Simulation summary

At the r²SCAN+rVV10 level, tetramethylethylenediamine adsorbed on α-cristobalite SiO2(101) with 4.9 single silanols per nm² (undissociated, 0.61 molecules/nm²) shows an E_def,surf of 0.42 eV, a ΔE_def of the adsorbate of 0.04 eV, an E_int between the deformed adsorbate and surface of -1.87 eV and an E_ads,nl (nonlocal dispersion part of the adsorption energy) of -0.35 eV.